Lu2Si2O7 in #96, calculated at 600 K; r2SCAN meta-GGA; third- to second-order force ratio F_3/F_2 in percent at classical thermal displacements 19; Γ_4ph as a percentage of Γ_total for heat-carrying phonons 8; wave-like tunneling share of κ_L in percent 16
ferroelectric RbH2PO4; r2SCAN meta-GGA; ε_∞ 2.24; vibrational part of the static dielectric constant 3.59; refr. index 1.50; birefringence Δn 0.033; electronic zero-frequency reflectivity R(0) 0.039; clamped-ion polarisability 7.42 Å³ per formula unit; vs experimental value: RbH2PO4 (I-42d): refractive index 1.4857 (at 435.8 nm, along c, 298 K)
Li2UMo2O10 in P-1; r2SCAN meta-GGA; static dielectric constant κ 8.1
NbGaO4 in #30, positive charge carriers (holes); r2SCAN + spin-orbit coupling; (S²σ/τ)_max at T = 300 K 15 ×10¹⁰ W/(m K² s); (S²σ/τ)_max at T = 600 K 26 ×10¹⁰ W/(m K² s); (S²σ/τ)_max at T = 900 K 35 ×10¹⁰ W/(m K² s)
HgRb2F4 in #139; r2SCAN meta-GGA; energy above the convex hull 6 meV/atom; atomization energy per atom 3.16 eV/atom; density ρ 5.15 g/cm³; DFT+SOC formation energy -2.369 eV/atom
Ba4SrO5 in I4/m, electrons; r2SCAN + spin-orbit coupling; thermoelectric power (TEP) at 600 K with doping of 1e+18 per cubic centimetre -609 uV/K; thermoelectric power (TEP) at 600 K with doping of 1e+19 per cubic centimetre -411 uV/K; thermoelectric power (TEP) at 600 K with doping of 1e+20 per cubic centimetre -220 uV/K; thermoelectric power (TEP) at 600 K with doping of 1e+21 per cubic centimetre -67 uV/K
Zn2Ba2AsPO in #8; r2SCAN meta-GGA; average second-order on-site IFC of Ba atoms 70 N/m; average second-order on-site IFC of Zn atoms 94 N/m; average second-order on-site IFC of As atoms 110 N/m; average second-order on-site IFC of P atoms 107 N/m; average second-order on-site IFC of O atoms 81 N/m
GaNiNb in #216; r2SCAN meta-GGA (remark: without LO-TO splitting); ω_max(Γ) 271 1/cm
ZnPSeS2 in #12, calculated at 300 K; r2SCAN+rVV10; median free path ℓ of the phonons that carry heat 25 nm; thermal-conductivity-weighted median phonon group velocity 2.5 km/s; thermal-conductivity-weighted median phonon lifetime 8.8 ps
Rb3TaO8 in #121; r2SCAN meta-GGA; ε_∞ 2.61; vibrational part of the static dielectric constant 5.37; refr. index 1.62; birefringence Δn 0.013; electronic zero-frequency reflectivity R(0) 0.055; clamped-ion polarisability 16.8 Å³ per formula unit
LuNaS2 in #166; r2SCAN meta-GGA; max. phonon frequency 312 1/cm; highest longitudinal-optic mode frequency at the Brillouin zone centre 312 1/cm; mean phonon frequency 183 1/cm; Debye temperature from the first moment of the phonon density of states 351 K; maximum phonon gap width Δω_max 0 1/cm; zero-point energy correction 34.0 meV/atom
In3MnMg2S8 in #12, calculated at 600 K; r2SCAN meta-GGA; third- to second-order force ratio F_3/F_2 in percent at classical thermal displacements 27; Γ_4ph as a percentage of Γ_total for heat-carrying phonons 12; wave-like tunneling share of κ_L in percent 16
A-site-ordered spinel Cr4InCuSe8; r2SCAN+U and HSE06 (remark: signs depend on the cell's orientation); piezo constant e14 0.09 C/m2
Bi2TeS2 in #160; r2SCAN + spin-orbit coupling (remark: The undoped crystal's own electrons and holes change the coefficient by 10 μV/K or more up to 10¹⁸ per cm³ at 300 K, up to 10¹⁹ at 600 K and up to 10²⁰ at 900 K, and the second set's often at heavier doping and lower temperature too. Those values, of which some even have their sign reversed, hang on the gap, and on giving electrons and holes the same relaxation time. r2SCAN usually makes a gap too narrow. HSE06 gives these bands a gap of 0.31 eV); intrinsic carrier concentration at 300 K 1.2e+17 per cm³; intrinsic carrier concentration at 600 K 3.4e+18 per cm³; intrinsic carrier concentration at 900 K 1.5e+19 per cm³
Ag6SeSF2 in #1, electron carriers; HSE06 + spin-orbit coupling; thermoelectric power (TEP) at 300 K with doping of 1e+18 per cubic centimetre -383 uV/K; thermoelectric power (TEP) at 300 K with doping of 1e+19 per cubic centimetre -194 uV/K; thermoelectric power (TEP) at 300 K with doping of 1e+20 per cubic centimetre -61 uV/K
Cd4TeS3 in #160; HSE06 + spin-orbit coupling; intrinsic carrier concentration at 300 K 3.6e+15 per cm³; intrinsic carrier concentration at 600 K 3.4e+17 per cm³; intrinsic carrier concentration at 900 K 2e+18 per cm³